Ti2N in P42/mnm, Ir diffusion via vacancies, Ti-site substitutional–vacancy pair, vacancy also on the Ti site / r2SCAN / μ(Ir) at the transition state: 0 μ_B / relaxation volume ΔV_rel at the transition state: -3.8 Å^3 / shortest Ir–N separation in the transition-state geometry: 2.04 Å
clean (111) surface of iridium, band of the antisymmetric Si-C stretch of CH3 bonded to Si (mixed with the rock of CH3 bonded to Si; 2 modes per cell) at the reacting site after the step SiHMe3 → SiMe3* + H*, 1.0 nm² surface cell / r2SCAN+rVV10 (remark: not checked against measurements; the product may have lower forms) / absolute IR intensity A per cell (E-field perpendicular to the surface): 0.0 km/mol
clean monoclinic HfO2(-111) surface, Cl atom (bonded to Cl, and to Hf of the surface) of intact adsorbed Cl2, adsorption density 0.76 nm⁻² / r2SCAN on r2SCAN+rVV10 geometries (remark: at best metastable, as a reacted form is lower; less sure, as electrons probably drifted into a level that the hole pulls down) / Cl Bader charge (core-hole state, incl. hole charge): 0.28 e / adsorbate Bader electron gain in the core-hole state (overstates charge transfer): 0.55
AlN, layered hexagonal, buckling suppressed by constraint, cation-site dopants Ca (16.7%) and Hf (16.7%), wz (0001) in-plane lattice, ε∥ = +2%, 1 SQS, Al32Ca8Hf8N48 / LDA (remark: not checked against measurements) / a lattice parameter: 3.343 Å / c-axis lattice parameter: 4.469 Å
clean monoclinic ZrO2(-111) surface, Si atom (bonded to 4 Cl, and to O of the surface) of intact adsorbed SiCl4, adsorption density 0.75 nm⁻² / r2SCAN on r2SCAN+rVV10 geometries (remark: at best metastable, as a reacted form is lower) / Si Bader charge (ground state): 2.93 e / Si Bader charge (core-hole state, incl. hole charge): 2.33 e / adsorbate Bader electron gain in the core-hole state (overstates charge transfer): 0.30
amorphous In-Ga-Zn-O (In:Ga:Zn = 4:1:1), Zn atom (bonded to 4 O at 1.97 to 2.02 Å), defect-free, melt-quenched sample 5 / HSE06 on r2SCAN geometries (remark: such values missed their lab check; a learned potential made the glass) / ⁶⁷Zn NMR quadrupolar coupling parameter C_Q: 9.1 MHz
O vacancy with added N near the amorphous Al2O3/amorphous InGaZnO4 interface, depth in a-InGaZnO4 = 0.7 Å, relative to interface 2 / TASK (remark: one site in one model; shallow levels aren't counted; the passivant doesn't stay bonded at the defect; includes a wider rearrangement of the stack; a more oxidized form may be more stable; its depth differs with its charge) / stable charge state at the VBM of amorphous InGaZnO4: 5 e
a-GeO2, one He atom, min.-energy site, 1 cell, d(center–nearest atom) = 3.09 Å in pristine glass, min. contact d(He···O) = 3.08 Å / r2SCAN on r2SCAN+rVV10 geometries (remark: not checked against measurements; a learned potential made the glass) / E_sol (vs. free gas, < 0 if bound): 0.00 eV
the reaction MoO(PhEt)* → MoO* + PhEt* on Mo(321), PhEt: ethylbenzene / harmonic transition-state theory on optB88-vdW//rev-vdW-DF2 (remark: the same calculation in rev-vdW-DF2 missed its lab check on barriers; an adsorbate's ring lies on the surface, and has nearly left its metal) / 200 °C forward rate constant, log10(k/s⁻¹): 5.5 / 300 °C forward rate constant, log10(k/s⁻¹): 6.8 / 400 °C forward rate constant, log10(k/s⁻¹): 7.7
N on O's site near the interface of amorphous Al2O3 on amorphous InGa3Zn2O8, 1.8 Å into the amorphous Al2O3 from interface 1, at a site bonded to 2 Al + 1 Ga / HISS (remark: one site in one model; the same calculation in HSE06 missed its lab check) / (+1/0) charge transition level above the VBM of amorphous InGa3Zn2O8: 2.34 eV / (0/-1) charge transition level above the VBM of amorphous InGa3Zn2O8: 3.21 eV
zinc-blende InP in F-43m, Se on P's site next to a vacancy of In, in its lowest form at each charge / DD-r2SCAN / elastic dipole P at charge -2, Fermi level at the valence band maximum, with Pij = P δij (positive for expansion of the host): -6.6 eV
Janus monolayer SnSiS2 of SnS type with Si–S in the top sublayer and Sn–S in the bottom sublayer, undisplaced configuration, lattice relaxed independently / PBEsol (remark: not checked against measurements; the gap closes away from the polar form, so it's sensitive to the k-mesh) / energy referenced to the polar state: 160.22 meV per 4-atom cell
Si–Sn bond oxidation in SiH3-SnH3 (SiGeSn model cluster) by aqueous HO2⁻, reactants plus 3 explicit H2O, etchant conc. 1 M, multistep oxidative route / PBE0-D3(BJ)/SMD//B3LYP-D4 (remark: this method missed its lab check) / Gibbs energy of activation at 25 °C taken as the largest increase from the reactants or any preceding minimum: 32.9 kJ mol⁻¹ / log10 of the per-bond transition state theory rate in s⁻¹ at 25 °C in 1 M etchant: 7.0
hexagonal La2O3(0001) hydroxylated to 10.0 OH groups/nm², surface O atom (bonded to 2 La, and to Al of the adsorbate; 0.1 Å below the adsorbate-free surface's top heavy atom; one of 2 alike) beside the adsorbed product of the step O-H* + O-AlMeCl* → (O)2AlCl* + CH4 (earlier: AlMe2Cl monomer binds at O-H and loses Me as CH4), adsorption density 0.83 nm⁻² / r2SCAN ΔSCF on r2SCAN+rVV10 geometries (remark: its lab check passed, but had no case like this; one of several forms of this termination; the surface is metastable, as it has a lower form; the substrate's O line converged slowly; the product may have lower forms; a little less sure, as it converged slowly) / O 1s relative binding energy (substrate line set to zero): 0.42 eV / final-state (screening) contribution to the O 1s binding energy shift from the substrate line: 0.65 eV
OH/H-terminated Si(100)-(2×1) (one of each per dimer, all OH on the same side of the dimer row), C atom (in C12H33HfN4; bonded to 3 H and N; one of 4 alike) of reacted Hf(NEtMe)4 (turned into C12H33HfN4 (with H from the slab, on O)), adsorption density 0.42 nm⁻² / HSE06 ΔSCF on r2SCAN+rVV10 geometries (remark: not checked against measurements; the surface is metastable, as it has a lower form; other products may be lower) / core-level C 1s binding-energy shift relative to C bonded to 3 H and N in gaseous Hf(NEtMe)4, a mean over 4 such atoms: -1.31 eV
ZnGaInO4 in P2/m, vacancy–vacancy complex (V_O–V_O), Ga and Zn ordered in rows, charge +1, spin 1/2, on the O site with 3 In and 1 Zn at a mean 2.12 Å and the O site with 3 In and 1 Zn at a mean 2.12 Å, about C2h symmetry, nucleus: In with 4 O at 2.17 to 2.26 Å, 3.3 Å from the atom with the most spin, mean of 2 alike / DD-PBE0 on HSE06 geometries (remark: this charge is never the stable one) / indium-115 quadrupole coupling constant eQV_zz/h: 235 MHz / spin density integrated over the atom's Voronoi cell: 0.084 electrons
amorphous indium-gallium oxide (1:5 In:Ga), H atom (neighbours Ga at 1.53 Å (which has 3 O), Ga at 1.93 Å (3 O); nearest O at 2.62 and 2.74 Å; H at 1.89 Å) at an O vacancy holding two H (charge 0; as two H on metals; the missing O was bonded to 1 In and 2 Ga; nearest metals Ga at 1.6 Å, Ga at 2.1 Å, In at 2.4 Å, Ga at 3.2 Å and Ga at 3.6 Å) / LAK on r2SCAN geometries (remark: such values missed their lab check, which had only other elements; a learned potential made the glass) / C_Q(²H): 0.105 MHz / asymmetry parameter η of the electric field gradient tensor: 0.06
amorphous In-Ga-Zn oxide (In:Ga:Zn = 2:1:2), Zn atom (bonded to 4 O; 2.61 Å from the defect) at an O vacancy (charge +2; the missing O was bonded to 2 In and 1 Zn; nearest metals In at 2.3 Å, Zn at 2.6 Å, Zn at 2.8 Å, In at 2.9 Å and Zn at 3.2 Å) / HSE06 on r2SCAN geometries (remark: such values missed their lab check; a learned potential made the glass; the sign means little, as η is near 1) / ⁶⁷Zn NMR quadrupolar coupling parameter C_Q: -19.3 MHz
short-circuited Cu(111)/wurtzite Zn0.67Mg0.33O(0001)/Cu(111) capacitor, abrupt-interface single-domain slab with 8 cation planes, minority cations forming ordered zigzag chains, film lattice imposed in plane on fcc Cu, polarization directed toward higher plane numbers / r2SCAN+rVV10 (remark: not checked against measurements) / out-of-plane polar shift between the cation and anion sublattices at cation layer 7: 0.62 Å / out-of-plane polar shift between the cation and anion sublattices at cation layer 8: 0.68 Å
NbI5(ads) → NbI4(ads) + I(ads) on NbSi2(10-12) (Si termination, Cl precoverage 7.8 nm⁻²), supercell area of 1.53 nm² / harmonic transition-state theory on rev-vdW-DF2 (remark: this method missed its lab check on clean surfaces' barriers; the layer has a lower arrangement that the search missed; the surface itself rearranges; counts from the reactant's rearranged layer; the top may be too high, as its layer is in a higher form than the reactant's; any barrier to entering the layer is left out; no saddle, as the path falls straight to the products; may be too fast, as any rise to the separated fragments isn't counted) / log10 of the reactive uptake coefficient at 300 °C, excluding site blocking by the layer: -1.5
amorphous indium-gallium oxide (1:1 In:Ga), O atom (bonded to 1 In and 2 Ga; 3.55 Å from the defect) at an O vacancy (charge +2; the missing O was bonded to 3 In and 1 Ga; nearest metals In at 2.4 Å, In at 2.5 Å, Ga at 2.7 Å, In at 2.7 Å and Ga at 3.2 Å) / HSE06 on r2SCAN geometries (remark: such values missed their lab check; a learned potential made the glass; the structure isn't a minimum in HSE06) / ¹⁷O C_Q: 5.29 MHz
Si3N4/GaN structure with polar interfaces, Si dangling bond (backed by three N) with added OH (charge 0; 1.4 Å into the amorphous Si3N4 from the interface at the N face (000-1) of GaN; nearest its centre are O at 0.5 Å, H at 1.0 Å and Si at 1.3 Å) in a stack / PBEsol on HSE06 geometries (remark: atoms' shifts narrowly missed their lab check; one small model of the interface) / change in initial-state Si 2p binding energy caused by the defect at one atom 3.5 Å from its centre: 0.02 eV / change in initial-state Si 2p binding energy caused by the defect at one atom 3.6 Å from its centre: 0.01 eV / change in initial-state Si 2p binding energy caused by the defect at one atom 3.7 Å from its centre: 0.07 eV / change in initial-state Ga 2p binding energy caused by the defect at one atom 4.1 Å from its centre: -0.04 eV
SiO2 on Si0.5Ge0.5(001) strained to Si, Si dangling bond (backed by two Si and one Ge, a model of the Pb1 centre) near the interface, 1.0 Å into the Si0.5Ge0.5 from interface 1, total charge 0, reaction: Si• + HF → Si-F + H / r2SCAN + transition-state theory with a kT/h prefactor (remark: one path at one site in one model; a route with other bond changes is lower; the released atom ends up bonded, not free; not checked against measurements) / log10 kf (kf in s⁻¹, ZPE-corrected) at 125 °C: -6.7 / log10 kf (kf in s⁻¹, ZPE-corrected) at 400 °C: 1.5 / log10 of the ZPE-corrected reverse rate constant in s⁻¹ at 125 °C: -5.2 / log10 of the ZPE-corrected reverse rate constant in s⁻¹ at 400 °C: 2.4
amorphous indium-gallium oxide (3:1 In:Ga), O atom (bonded to 3 In; 2.56 Å from the defect) at interstitial H (charge -1; as H on metal; nearest metals In at 1.8 Å, In at 1.9 Å, Ga at 2.8 Å, In at 3.1 Å and In at 3.4 Å) / r2SCAN (remark: not checked against measurements; a learned potential made the glass; usually not the lowest form at this charge; without the cell's charged background, about 0.2 eV higher per unit of positive charge; with the core hole its sign may differ) / O 1s BE shift (initial state only) vs. mean O BE of the defect-free film: -0.75 eV / change in the atom's initial-state O 1s binding energy on introducing the defect: -0.21 eV